Relaxed structures from a DFT study of these cases:
- trimethylindium adsorbed on a full inhibitor layer of (dimethylamino)trimethylsilane (bound by SiMe3(NMe2) + H* → SiC3H9* + C2H7N; 2.7 per nm²) on amorphous Al2O3 with 7.2 OH per nm²
- the reaction O-H* + InMe3 → O-InMe2* + CH4 (InMe3 = trimethylindium) at a full inhibitor layer of (dimethylamino)trimethylsilane (bound by SiMe3(NMe2) + H* → SiC3H9* + C2H7N; 2.7 per nm²) on amorphous Al2O3 with 7.2 OH per nm²
- the reaction O-[C3H9Si]* + InMe3 → O-InMe2* + [C3H9Si]Me (InMe3 = trimethylindium) at a full inhibitor layer of (dimethylamino)trimethylsilane (bound by SiMe3(NMe2) + H* → SiC3H9* + C2H7N; 2.7 per nm²) on amorphous Al2O3 with 7.2 OH per nm²
- trimethylindium adsorbed on a full inhibitor layer of (dimethylamino)trimethylsilane (bound by SiMe3(NMe2) + H* → SiC3H9* + C2H7N; 2.7 per nm²), less one molecule per cell, on amorphous Al2O3 with 7.2 OH per nm²
- the reaction O-H* + InMe3 → O-InMe2* + CH4 (InMe3 = trimethylindium) at a full inhibitor layer of (dimethylamino)trimethylsilane (bound by SiMe3(NMe2) + H* → SiC3H9* + C2H7N; 2.7 per nm²), less one molecule per cell, on amorphous Al2O3 with 7.2 OH per nm²
- the reaction O-[C3H9Si]* + InMe3 → O-InMe2* + [C3H9Si]Me (InMe3 = trimethylindium) at a full inhibitor layer of (dimethylamino)trimethylsilane (bound by SiMe3(NMe2) + H* → SiC3H9* + C2H7N; 2.7 per nm²), less one molecule per cell, on amorphous Al2O3 with 7.2 OH per nm²

They can include metastable forms and reference structures, such as a clean host or a free molecule. Learned potentials proposed many of the starting structures, and made any amorphous part.

A slab (Al36C11H43InO61Si3), relaxed in r2SCAN+rVV10 with the first 52 atoms held:
155
Lattice="10.3634 0 0 -0.0736 10.699 0 0 0 30" pbc="T T F"
H 0.559 4.656 6
H 9.607 0.713 6.199
H 5.632 10.403 6.731
O 0.467 5.129 6.829
O 9.748 10.666 6.761
H 9.216 6.821 7.071
O 5.081 10.394 7.52
H 5.85 3.325 7.611
H 1.074 0.032 7.696
O 8.667 6.339 7.703
O 9.895 2.857 7.856
O 7.309 9.059 7.923
O 7.394 1.112 8.008
O 5.21 2.731 8.013
O 2.407 3.369 8.13
Al 9.449 4.684 8.081
Al 1.776 5.05 8.104
O 2.843 6.349 8.106
Al 8.641 10.293 8.097
O 1.708 0.529 8.281
Al 1.059 2.227 8.485
Al 5.694 1.061 8.626
O 7.882 4.029 8.639
O 9.609 8.793 8.656
Al 8.473 2.212 8.85
Al 5.698 9.097 8.78
Al 8.071 7.672 8.858
O 3.776 9.044 9.201
Al 3.864 3.176 9.336
O 0.419 4.942 9.326
O 9.387 0.712 9.424
Al 3.141 7.388 9.432
O 4.031 1.361 9.509
O 6.329 7.542 9.528
Al 2.936 10.63 9.5
O 5.972 10.427 9.972
Al 6.879 4.149 10.114
O 0.801 2.328 10.245
O 5.134 4.168 10.174
Al 10.305 8.272 10.16
O 1.593 7.613 10.329
O 9.011 7.104 10.36
O 7.605 2.534 10.503
O 2.728 4.054 10.619
Al 0.226 0.58 10.739
O 4.096 6.629 10.674
Al 0.954 4.024 10.781
O 1.936 10.629 10.955
O 7.274 5.504 11.122
Al 5.875 6.843 11.183
O 9.971 9.604 11.252
Al 4.009 4.947 11.604
Al 5.87 10.115 11.633
Al 8.896 5.918 11.695
O 10.074 4.54 11.971
Al 8.007 1.8 12.089
Al 2.002 7.295 12.083
O 9.737 1.319 12.238
O 6.36 8.447 12.178
O 4.382 10.565 12.483
O 6.886 0.522 12.587
O 2.479 5.665 12.56
O 5.236 5.958 12.614
O 4.509 3.546 12.729
O 0.292 7.461 12.684
Al 2.548 10.431 12.699
Al 10.104 9.164 12.909
O 2.738 8.566 13.058
O 7.593 3.076 13.192
O 2.281 1.482 13.324
O 8.642 5.956 13.49
O 0.89 10.26 13.552
Al 0.382 1.242 13.773
Al 3.485 2.612 13.819
Al 5.985 3.354 13.762
Al 9.736 4.362 13.848
Al 7.072 8.521 13.843
Al 5.369 0.251 14.012
O 8.819 8.649 13.969
Al 2.293 5.401 14.3
Al 5.118 6.161 14.314
Al 9.974 7.059 14.436
O 5.063 1.92 14.502
O 0.15 2.875 14.501
O 0.576 5.527 14.553
O 2.833 3.855 14.846
O 3.501 6.638 14.845
O 6.496 7.156 14.764
O 6.591 9.964 14.796
O 6.018 4.731 14.898
Al 2.84 8.375 14.939
O 3.858 10.018 14.87
O 9.413 0.799 15.033
Al 7.621 5.658 15.044
O 0.989 8.062 15.189
O 8.59 4.193 15.298
Al 9.03 2.508 15.682
Al 8 10.595 15.721
H 3.755 10.271 15.8
O 8.853 6.769 15.901
H 0.908 8.185 16.145
O 7.474 1.569 16.207
H 1.808 0.58 16.252
H 8.543 7.601 16.303
H 3.398 1.387 16.409
H 6.599 1.871 16.456
In 1.572 3.296 16.624
O 2.947 8.543 16.715
C 2.38 1.332 16.795
H 2.312 5.906 16.954
O 8.356 9.466 16.99
H 5.92 7.241 17.184
O 9.765 2.756 17.297
C 1.666 5.228 17.511
H 0.656 5.626 17.516
H 4.617 6.094 17.546
H 5.824 9.978 17.526
H 6.872 4.178 17.656
H 8.142 5.41 17.671
H 2.413 1.039 17.842
H 4.428 0.212 17.899
C 5.111 7.009 17.883
H 0.392 7.549 18.021
Si 3.918 8.45 18.012
C 7.704 4.589 18.236
C 4.935 10.025 18.161
H 10.24 0.809 18.338
H 0.901 10.14 18.258
H 2.039 5.166 18.532
H 9.249 6.776 18.529
Si 9.016 9.279 18.493
Si 8.967 3.279 18.66
C 9.886 7.645 18.671
H 7.431 1.309 18.801
C 0.01 10.526 18.758
H 5.567 6.794 18.853
H 7.281 5 19.157
H 5.277 10.165 19.187
C 7.994 1.926 19.501
H 2.365 7.317 19.59
C 2.946 8.241 19.596
H 0.188 4.914 19.724
H 10.272 7.608 19.695
H 7.036 8.417 19.682
H 2.258 9.068 19.779
H 0.252 10.64 19.818
C 10.185 3.91 19.927
C 7.745 9.228 19.863
H 0.682 3.241 20.016
H 7.184 10.142 20.027
H 8.621 1.271 20.104
H 7.273 2.4 20.174
H 3.64 8.193 20.44
H 8.278 8.992 20.79
H 9.689 3.927 20.901

A slab (Al36C9H38O61Si3), relaxed in r2SCAN+rVV10 with the first 52 atoms held:
147
Lattice="10.3634 0 0 -0.0736 10.699 0 0 0 27.5" pbc="T T F"
H 0.559 4.656 6
H 9.607 0.713 6.199
H 5.632 10.403 6.731
O 0.467 5.129 6.829
O 9.748 10.666 6.761
H 9.216 6.821 7.071
O 5.081 10.394 7.52
H 5.85 3.325 7.611
H 1.074 0.032 7.696
O 8.667 6.339 7.703
O 9.895 2.857 7.856
O 7.309 9.059 7.923
O 7.394 1.112 8.008
O 5.21 2.731 8.013
O 2.407 3.369 8.13
Al 9.449 4.684 8.081
Al 1.776 5.05 8.104
O 2.843 6.349 8.106
Al 8.641 10.293 8.097
O 1.708 0.529 8.281
Al 1.059 2.227 8.485
Al 5.694 1.061 8.626
O 7.882 4.029 8.639
O 9.609 8.793 8.656
Al 8.473 2.212 8.85
Al 5.698 9.097 8.78
Al 8.071 7.672 8.858
O 3.776 9.044 9.201
Al 3.864 3.176 9.336
O 0.419 4.942 9.326
O 9.387 0.712 9.424
Al 3.141 7.388 9.432
O 4.031 1.361 9.509
O 6.329 7.542 9.528
Al 2.936 10.63 9.5
O 5.972 10.427 9.972
Al 6.879 4.149 10.114
O 0.801 2.328 10.245
O 5.134 4.168 10.174
Al 10.305 8.272 10.16
O 1.593 7.613 10.329
O 9.011 7.104 10.36
O 7.605 2.534 10.503
O 2.728 4.054 10.619
Al 0.226 0.58 10.739
O 4.096 6.629 10.674
Al 0.954 4.024 10.781
O 1.936 10.629 10.955
O 7.274 5.504 11.122
Al 5.875 6.843 11.183
O 9.971 9.604 11.252
Al 4.009 4.947 11.604
Al 5.878 10.123 11.642
Al 8.891 5.923 11.705
O 10.066 4.548 11.959
Al 8.006 1.815 12.091
Al 1.995 7.287 12.084
O 9.728 1.315 12.203
O 6.369 8.452 12.186
O 4.376 10.535 12.506
O 6.872 0.556 12.579
O 2.47 5.655 12.552
O 5.238 5.968 12.614
O 0.285 7.449 12.684
Al 2.538 10.393 12.699
O 4.497 3.595 12.799
Al 10.088 9.147 12.903
O 2.747 8.531 13.088
O 7.611 3.116 13.181
O 2.291 1.44 13.298
O 8.629 5.931 13.513
O 0.88 10.238 13.537
Al 0.359 1.221 13.723
Al 3.5 2.55 13.783
Al 6.014 3.333 13.807
Al 9.699 4.343 13.835
Al 7.069 8.516 13.862
Al 5.33 0.23 14.046
O 8.818 8.623 13.969
Al 2.258 5.405 14.282
Al 5.149 6.143 14.316
O 0.215 2.88 14.388
O 5.046 1.91 14.495
O 0.557 5.524 14.538
Al 9.964 7.055 14.457
H 1.609 3.344 14.8
O 2.571 3.723 14.765
O 6.506 7.148 14.784
O 6.584 9.982 14.781
O 9.386 0.834 14.933
O 6.042 4.718 14.923
O 3.508 6.545 14.853
O 3.822 10.023 14.922
Al 2.858 8.324 14.972
Al 7.654 5.627 15.1
O 1.009 8.042 15.216
O 8.649 4.159 15.359
Al 7.989 10.665 15.684
Al 9.214 2.505 15.783
O 8.86 6.765 15.944
H 3.771 10.224 15.87
H 0.894 8.193 16.164
O 7.571 1.618 16.279
H 8.532 7.604 16.321
H 2.332 1.556 16.372
O 3.072 8.417 16.728
H 1.158 5.086 16.837
O 8.315 9.481 16.895
H 7.035 1.844 17.04
H 5.923 6.896 17.144
O 10.081 2.463 17.27
C 2.531 1.913 17.389
H 3.458 2.492 17.364
H 4.568 5.771 17.369
H 0.658 10.427 17.526
H 5.802 9.721 17.618
C 5.094 6.626 17.803
C 1.354 4.748 17.856
H 2.694 1.028 18.008
Si 3.965 8.107 18.048
Si 1.064 2.908 18.05
H 2.37 5.036 18.137
H 0.877 8.751 18.059
C 0.396 9.701 18.3
C 5.046 9.595 18.399
Si 8.909 9.555 18.432
H 0.661 5.296 18.502
H 4.453 10.511 18.468
H 5.522 6.303 18.756
H 8.832 7.098 18.755
H 8.73 1.261 18.9
H 0.848 10.039 19.235
C 8.325 0.348 19.342
H 7.235 0.398 19.331
C 8.462 7.968 19.306
H 5.575 9.48 19.348
H 2.111 7.091 19.395
H 7.383 7.854 19.421
C 2.933 7.785 19.577
C 0.905 2.561 19.879
H 2.514 8.704 19.988
H 0.747 1.501 20.084
H 0.064 3.113 20.308
H 3.573 7.345 20.347
H 8.91 7.94 20.303
H 8.642 0.322 20.389
H 1.809 2.872 20.409

A slab (Al36C12H47InO61Si3), relaxed in r2SCAN+rVV10 with the first 52 atoms held:
160
Lattice="10.3634 0 0 -0.0736 10.699 0 0 0 30" pbc="T T F"
H 0.559 4.656 6
H 9.607 0.713 6.199
H 5.632 10.403 6.731
O 0.467 5.129 6.829
O 9.748 10.666 6.761
H 9.216 6.821 7.071
O 5.081 10.394 7.52
H 5.85 3.325 7.611
H 1.074 0.032 7.696
O 8.667 6.339 7.703
O 9.895 2.857 7.856
O 7.309 9.059 7.923
O 7.394 1.112 8.008
O 5.21 2.731 8.013
O 2.407 3.369 8.13
Al 9.449 4.684 8.081
Al 1.776 5.05 8.104
O 2.843 6.349 8.106
Al 8.641 10.293 8.097
O 1.708 0.529 8.281
Al 1.059 2.227 8.485
Al 5.694 1.061 8.626
O 7.882 4.029 8.639
O 9.609 8.793 8.656
Al 8.473 2.212 8.85
Al 5.698 9.097 8.78
Al 8.071 7.672 8.858
O 3.776 9.044 9.201
Al 3.864 3.176 9.336
O 0.419 4.942 9.326
O 9.387 0.712 9.424
Al 3.141 7.388 9.432
O 4.031 1.361 9.509
O 6.329 7.542 9.528
Al 2.936 10.63 9.5
O 5.972 10.427 9.972
Al 6.879 4.149 10.114
O 0.801 2.328 10.245
O 5.134 4.168 10.174
Al 10.305 8.272 10.16
O 1.593 7.613 10.329
O 9.011 7.104 10.36
O 7.605 2.534 10.503
O 2.728 4.054 10.619
Al 0.226 0.58 10.739
O 4.096 6.629 10.674
Al 0.954 4.024 10.781
O 1.936 10.629 10.955
O 7.274 5.504 11.122
Al 5.875 6.843 11.183
O 9.971 9.604 11.252
Al 4.009 4.947 11.604
Al 5.883 10.126 11.642
Al 8.892 5.93 11.703
O 10.064 4.56 11.952
Al 8.011 1.821 12.096
Al 1.994 7.279 12.084
O 9.726 1.31 12.19
O 6.375 8.452 12.185
O 4.384 10.531 12.504
O 6.87 0.564 12.587
O 2.47 5.648 12.565
O 5.236 5.975 12.617
O 0.283 7.44 12.677
Al 2.55 10.392 12.693
O 4.494 3.604 12.815
Al 10.096 9.144 12.903
O 2.751 8.525 13.081
O 7.625 3.12 13.203
O 2.298 1.442 13.295
O 8.623 5.936 13.514
O 0.894 10.237 13.519
Al 0.376 1.222 13.7
Al 3.501 2.55 13.797
Al 6.016 3.326 13.82
Al 9.695 4.35 13.823
Al 7.073 8.507 13.858
Al 5.351 0.229 14.045
O 8.823 8.611 13.969
O 0.188 2.882 14.329
Al 2.251 5.399 14.3
Al 5.137 6.142 14.32
O 5.048 1.906 14.495
Al 9.961 7.058 14.453
O 0.549 5.527 14.551
O 2.572 3.715 14.801
O 6.5 7.146 14.79
O 6.604 9.966 14.783
O 9.412 0.806 14.898
H 1.626 3.338 14.871
O 6.041 4.719 14.926
O 3.499 6.549 14.864
O 3.847 10.017 14.909
Al 2.849 8.333 14.961
Al 7.636 5.639 15.091
O 0.99 8.064 15.191
O 8.669 4.196 15.39
Al 9.238 2.464 15.739
Al 8.021 10.65 15.668
H 3.8 10.193 15.862
O 8.861 6.757 15.962
H 0.839 8.329 16.108
O 7.555 1.606 16.2
H 8.564 7.596 16.37
O 3.023 8.476 16.714
O 8.461 9.528 16.903
H 7.082 1.83 17.005
H 1.933 5.038 17.033
H 5.746 6.813 17.141
O 10.093 2.614 17.201
H 5.899 9.615 17.398
H 3.173 3.342 17.518
H 1.246 6.608 17.503
H 0.658 0.538 17.561
H 4.365 5.792 17.601
H 3.08 1.599 17.715
H 1.217 9.571 17.731
In 9.785 4.543 17.803
C 1.312 5.555 17.765
H 4.646 2.431 17.863
C 4.958 6.665 17.886
H 7.056 4.456 17.972
Si 3.942 8.229 18.035
C 3.576 2.502 18.086
C 5.16 9.641 18.203
C 0.561 10.325 18.168
H 4.668 10.617 18.209
Si 9.149 9.812 18.386
C 7.834 4.598 18.727
H 1.801 5.466 18.735
H 8.7 1.46 18.786
H 5.451 6.434 18.832
H 9.522 7.404 18.853
H 5.708 9.555 19.145
H 0.982 10.586 19.143
H 7.288 0.466 19.257
C 8.377 0.529 19.264
H 7.629 5.518 19.268
H 0.849 2.353 19.427
H 7.785 3.758 19.423
C 9.01 8.227 19.36
H 7.965 7.935 19.498
H 2.088 7.486 19.553
C 2.929 8.176 19.606
Si 3.268 2.706 19.928
H 2.529 9.16 19.851
H 3.669 5.164 20.09
H 8.701 0.571 20.309
C 1.416 2.786 20.257
H 5.164 4.265 20.341
H 9.463 8.333 20.348
H 1.088 3.821 20.389
H 3.568 7.863 20.437
H 3.585 0.303 20.553
C 4.092 4.269 20.552
H 5.099 1.196 20.665
C 4.023 1.258 20.848
H 1.149 2.249 21.171
H 3.965 4.364 21.634
H 3.878 1.37 21.926

A slab (Al36C8H35InO61Si2), relaxed in r2SCAN+rVV10 with the first 52 atoms held:
143
Lattice="10.3634 0 0 -0.0736 10.699 0 0 0 30" pbc="T T F"
H 0.559 4.656 6
H 9.607 0.713 6.199
H 5.632 10.403 6.731
O 0.467 5.129 6.829
O 9.748 10.666 6.761
H 9.216 6.821 7.071
O 5.081 10.394 7.52
H 5.85 3.325 7.611
H 1.074 0.032 7.696
O 8.667 6.339 7.703
O 9.895 2.857 7.856
O 7.309 9.059 7.923
O 7.394 1.112 8.008
O 5.21 2.731 8.013
O 2.407 3.369 8.13
Al 9.449 4.684 8.081
Al 1.776 5.05 8.104
O 2.843 6.349 8.106
Al 8.641 10.293 8.097
O 1.708 0.529 8.281
Al 1.059 2.227 8.485
Al 5.694 1.061 8.626
O 7.882 4.029 8.639
O 9.609 8.793 8.656
Al 8.473 2.212 8.85
Al 5.698 9.097 8.78
Al 8.071 7.672 8.858
O 3.776 9.044 9.201
Al 3.864 3.176 9.336
O 0.419 4.942 9.326
O 9.387 0.712 9.424
Al 3.141 7.388 9.432
O 4.031 1.361 9.509
O 6.329 7.542 9.528
Al 2.936 10.63 9.5
O 5.972 10.427 9.972
Al 6.879 4.149 10.114
O 0.801 2.328 10.245
O 5.134 4.168 10.174
Al 10.305 8.272 10.16
O 1.593 7.613 10.329
O 9.011 7.104 10.36
O 7.605 2.534 10.503
O 2.728 4.054 10.619
Al 0.226 0.58 10.739
O 4.096 6.629 10.674
Al 0.954 4.024 10.781
O 1.936 10.629 10.955
O 7.274 5.504 11.122
Al 5.875 6.843 11.183
O 9.971 9.604 11.252
Al 4.009 4.947 11.604
Al 5.883 10.123 11.64
Al 8.891 5.931 11.702
O 10.066 4.562 11.952
Al 8.008 1.821 12.096
Al 1.996 7.277 12.084
O 9.723 1.31 12.19
O 6.376 8.452 12.186
O 4.384 10.534 12.498
O 6.867 0.562 12.588
O 2.472 5.647 12.571
O 5.237 5.976 12.618
O 0.285 7.442 12.678
Al 2.549 10.394 12.692
O 4.496 3.604 12.81
Al 10.097 9.146 12.903
O 2.751 8.526 13.077
O 7.617 3.121 13.196
O 2.295 1.445 13.286
O 8.627 5.941 13.513
O 0.893 10.239 13.521
Al 0.372 1.224 13.701
Al 3.499 2.551 13.787
Al 6.013 3.331 13.821
Al 9.702 4.353 13.821
Al 7.075 8.511 13.86
Al 5.354 0.234 14.036
O 8.824 8.614 13.969
O 0.195 2.885 14.328
Al 2.258 5.398 14.309
Al 5.14 6.148 14.321
O 5.043 1.908 14.494
Al 9.964 7.06 14.451
O 0.555 5.528 14.556
O 2.575 3.711 14.8
O 6.506 7.148 14.791
O 6.6 9.969 14.784
O 9.405 0.815 14.899
H 1.625 3.337 14.862
O 6.039 4.723 14.928
O 3.503 6.555 14.868
O 3.843 10.024 14.897
Al 2.849 8.338 14.956
Al 7.639 5.641 15.09
O 0.991 8.063 15.19
O 8.668 4.196 15.373
Al 9.232 2.474 15.742
Al 8.013 10.66 15.672
H 3.788 10.215 15.846
O 8.87 6.756 15.963
H 0.841 8.331 16.106
O 7.546 1.618 16.199
H 8.571 7.589 16.378
O 3.01 8.488 16.707
O 8.444 9.547 16.918
H 7.076 1.842 17.005
O 10.083 2.63 17.203
H 5.834 7.07 17.226
H 2.108 4.697 17.257
H 1.556 6.392 17.35
H 0.648 0.603 17.531
H 5.728 9.951 17.459
H 4.514 5.976 17.698
H 1.225 9.637 17.663
In 9.867 4.573 17.791
C 1.484 5.405 17.806
H 7.14 4.579 17.91
C 5.05 6.89 17.968
Si 3.901 8.363 18.061
C 0.572 10.381 18.123
H 4.415 0.118 18.179
C 4.952 9.908 18.23
Si 9.174 9.844 18.379
C 7.906 4.716 18.679
H 8.711 1.483 18.81
H 1.862 5.471 18.827
H 9.575 7.435 18.837
H 5.544 6.714 18.926
H 1.013 10.633 19.092
H 7.719 5.656 19.191
H 5.459 9.918 19.198
H 7.313 0.476 19.291
C 8.402 0.545 19.282
H 7.809 3.895 19.393
H 1.877 7.752 19.402
C 9.078 8.258 19.359
H 8.04 7.964 19.534
C 2.834 8.238 19.597
H 2.623 9.225 20.011
H 8.74 0.576 20.323
H 9.566 8.369 20.331
H 3.349 7.661 20.369

A slab (Al36C9H39InO61Si2), relaxed in r2SCAN+rVV10 with the first 52 atoms held:
148
Lattice="10.3634 0 0 -0.0736 10.699 0 0 0 30" pbc="T T F"
H 0.559 4.656 6
H 9.607 0.713 6.199
H 5.632 10.403 6.731
O 0.467 5.129 6.829
O 9.748 10.666 6.761
H 9.216 6.821 7.071
O 5.081 10.394 7.52
H 5.85 3.325 7.611
H 1.074 0.032 7.696
O 8.667 6.339 7.703
O 9.895 2.857 7.856
O 7.309 9.059 7.923
O 7.394 1.112 8.008
O 5.21 2.731 8.013
O 2.407 3.369 8.13
Al 9.449 4.684 8.081
Al 1.776 5.05 8.104
O 2.843 6.349 8.106
Al 8.641 10.293 8.097
O 1.708 0.529 8.281
Al 1.059 2.227 8.485
Al 5.694 1.061 8.626
O 7.882 4.029 8.639
O 9.609 8.793 8.656
Al 8.473 2.212 8.85
Al 5.698 9.097 8.78
Al 8.071 7.672 8.858
O 3.776 9.044 9.201
Al 3.864 3.176 9.336
O 0.419 4.942 9.326
O 9.387 0.712 9.424
Al 3.141 7.388 9.432
O 4.031 1.361 9.509
O 6.329 7.542 9.528
Al 2.936 10.63 9.5
O 5.972 10.427 9.972
Al 6.879 4.149 10.114
O 0.801 2.328 10.245
O 5.134 4.168 10.174
Al 10.305 8.272 10.16
O 1.593 7.613 10.329
O 9.011 7.104 10.36
O 7.605 2.534 10.503
O 2.728 4.054 10.619
Al 0.226 0.58 10.739
O 4.096 6.629 10.674
Al 0.954 4.024 10.781
O 1.936 10.629 10.955
O 7.274 5.504 11.122
Al 5.875 6.843 11.183
O 9.971 9.604 11.252
Al 4.009 4.947 11.604
Al 5.875 10.122 11.646
Al 8.891 5.931 11.704
O 10.065 4.557 11.952
Al 8.004 1.815 12.093
Al 1.994 7.274 12.079
O 9.726 1.31 12.205
O 6.372 8.458 12.197
O 4.383 10.528 12.541
O 6.872 0.549 12.589
O 2.474 5.644 12.556
O 5.235 5.969 12.613
O 0.283 7.437 12.658
Al 2.541 10.396 12.684
O 4.493 3.596 12.814
Al 10.106 9.139 12.898
O 2.748 8.53 13.076
O 7.601 3.114 13.176
O 2.31 1.43 13.312
O 8.627 5.941 13.511
O 0.889 10.244 13.524
Al 0.375 1.233 13.719
Al 3.512 2.542 13.805
Al 6.015 3.338 13.816
Al 9.702 4.363 13.825
Al 7.086 8.527 13.875
O 8.834 8.623 13.961
Al 5.374 0.219 14.067
O 0.227 2.906 14.343
Al 2.263 5.376 14.287
Al 5.151 6.151 14.316
Al 9.954 7.057 14.444
O 5.06 1.898 14.508
O 0.568 5.544 14.534
H 1.615 3.333 14.837
O 2.581 3.703 14.803
O 3.498 6.54 14.849
O 6.505 7.157 14.779
O 6.651 10.001 14.818
O 6.038 4.726 14.929
Al 2.859 8.316 14.939
O 9.455 0.859 14.971
O 3.911 9.912 14.994
Al 7.647 5.641 15.119
O 0.98 8.087 15.176
O 8.65 4.172 15.342
Al 8.066 10.675 15.726
Al 9.274 2.545 15.787
O 8.876 6.764 15.935
H 0.7 8.622 15.931
H 3.968 10.118 15.942
O 7.669 1.627 16.338
H 8.59 7.592 16.365
O 3.006 8.31 16.754
O 8.545 9.497 16.894
H 7.026 1.879 17.004
H 0.793 5.689 17.072
H 2.515 7.559 17.11
H 5.629 0.181 17.169
O 10.256 2.667 17.193
H 2.253 4.726 17.414
H 5.332 6.327 17.4
H 6.719 7.447 17.431
H 1.306 9.638 17.604
H 0.69 0.58 17.656
H 3.953 0.561 17.653
C 1.317 5.108 17.836
C 4.884 0.072 17.96
C 5.874 7.065 18
C 0.64 10.307 18.156
Si 0.227 3.686 18.417
H 8.453 4.949 18.353
Si 9.28 9.635 18.376
H 9.873 7.225 18.519
In 4.457 8.661 18.492
H 1.569 5.765 18.674
H 5.247 0.619 18.833
H 6.237 6.563 18.899
H 8.35 1.101 19.058
C 8.993 4.372 19.109
H 1.112 10.452 19.132
C 9.351 7.946 19.152
H 8.354 7.547 19.346
H 2.065 2.321 19.381
H 8.34 3.562 19.448
C 8.371 0.088 19.467
H 7.268 10.442 19.587
H 2.035 8.204 19.71
C 1.146 2.774 19.762
H 9.165 5.033 19.961
H 9.886 7.992 20.105
C 3.055 8.216 20.102
H 0.536 1.975 20.19
H 8.819 0.147 20.463
H 3.267 7.24 20.541
H 1.42 3.454 20.573
H 3.096 8.966 20.894

A slab (Al36C9H39InO61Si2), relaxed in r2SCAN+rVV10 with the first 52 atoms held:
148
Lattice="10.3634 0 0 -0.0736 10.699 0 0 0 30" pbc="T T F"
H 0.559 4.656 6
H 9.607 0.713 6.199
H 5.632 10.403 6.731
O 0.467 5.129 6.829
O 9.748 10.666 6.761
H 9.216 6.821 7.071
O 5.081 10.394 7.52
H 5.85 3.325 7.611
H 1.074 0.032 7.696
O 8.667 6.339 7.703
O 9.895 2.857 7.856
O 7.309 9.059 7.923
O 7.394 1.112 8.008
O 5.21 2.731 8.013
O 2.407 3.369 8.13
Al 9.449 4.684 8.081
Al 1.776 5.05 8.104
O 2.843 6.349 8.106
Al 8.641 10.293 8.097
O 1.708 0.529 8.281
Al 1.059 2.227 8.485
Al 5.694 1.061 8.626
O 7.882 4.029 8.639
O 9.609 8.793 8.656
Al 8.473 2.212 8.85
Al 5.698 9.097 8.78
Al 8.071 7.672 8.858
O 3.776 9.044 9.201
Al 3.864 3.176 9.336
O 0.419 4.942 9.326
O 9.387 0.712 9.424
Al 3.141 7.388 9.432
O 4.031 1.361 9.509
O 6.329 7.542 9.528
Al 2.936 10.63 9.5
O 5.972 10.427 9.972
Al 6.879 4.149 10.114
O 0.801 2.328 10.245
O 5.134 4.168 10.174
Al 10.305 8.272 10.16
O 1.593 7.613 10.329
O 9.011 7.104 10.36
O 7.605 2.534 10.503
O 2.728 4.054 10.619
Al 0.226 0.58 10.739
O 4.096 6.629 10.674
Al 0.954 4.024 10.781
O 1.936 10.629 10.955
O 7.274 5.504 11.122
Al 5.875 6.843 11.183
O 9.971 9.604 11.252
Al 4.009 4.947 11.604
Al 5.874 10.121 11.641
Al 8.891 5.924 11.705
O 10.062 4.549 11.948
Al 8.013 1.815 12.092
Al 2.001 7.277 12.08
O 9.73 1.298 12.214
O 6.374 8.46 12.195
O 4.381 10.541 12.52
O 6.863 0.563 12.582
O 2.486 5.654 12.572
O 5.236 5.973 12.614
O 0.291 7.442 12.663
Al 2.545 10.397 12.681
O 4.504 3.591 12.804
Al 10.101 9.143 12.897
O 2.753 8.536 13.072
O 7.631 3.118 13.183
O 2.313 1.424 13.326
O 8.625 5.928 13.512
O 0.897 10.227 13.535
Al 0.375 1.215 13.738
Al 3.519 2.544 13.801
Al 6.029 3.337 13.808
Al 9.683 4.334 13.826
Al 7.093 8.525 13.873
Al 5.397 0.231 14.039
O 8.84 8.61 13.96
Al 2.263 5.399 14.308
Al 5.166 6.152 14.317
O 0.216 2.884 14.359
Al 9.963 7.038 14.42
O 5.07 1.903 14.501
O 0.556 5.511 14.52
H 1.628 3.341 14.837
O 2.587 3.712 14.795
O 6.52 7.156 14.783
O 6.664 10.005 14.795
O 6.051 4.722 14.915
O 3.523 6.557 14.874
Al 2.873 8.315 14.93
O 9.451 0.83 14.986
O 3.985 9.89 14.958
Al 7.657 5.637 15.139
O 1.025 8.004 15.185
O 8.657 4.165 15.369
Al 8.047 10.672 15.74
Al 9.274 2.525 15.799
O 8.899 6.774 15.936
H 4.126 9.981 15.914
H 0.953 7.905 16.144
O 7.644 1.632 16.322
H 8.594 7.612 16.333
O 2.993 8.378 16.759
H 7.035 1.881 17.019
O 8.399 9.496 16.952
H 0.667 5.576 17.054
O 10.241 2.569 17.22
H 5.25 5.885 17.187
H 2.436 9.052 17.166
H 2.214 4.749 17.343
H 6.692 6.943 17.331
H 0.785 10.34 17.49
H 5.82 10.471 17.518
H 4.172 0.154 17.789
C 1.266 5.048 17.801
C 5.814 6.553 17.842
H 0.91 8.671 18.165
C 4.973 10.327 18.192
C 0.521 9.681 18.325
Si 0.301 3.57 18.432
In 4.51 8.187 18.489
Si 9.02 9.581 18.48
H 8.49 4.745 18.56
H 1.5 5.744 18.612
H 6.133 5.98 18.714
H 8.872 7.133 18.843
H 8.788 1.289 18.882
H 5.281 0.117 19.138
H 2.232 2.193 19.153
H 0.999 10.069 19.227
C 9.125 4.22 19.281
C 8.476 0.378 19.393
C 8.589 8.026 19.405
H 7.391 0.384 19.494
C 1.358 2.623 19.648
H 7.522 7.953 19.624
H 8.532 3.419 19.728
H 0.799 1.804 20.107
H 9.372 4.928 20.075
H 2.232 8.091 20.095
C 3.238 7.681 20.189
H 3.164 6.597 20.29
H 8.902 0.401 20.4
H 9.127 7.997 20.358
H 1.717 3.272 20.452
H 3.674 8.077 21.108
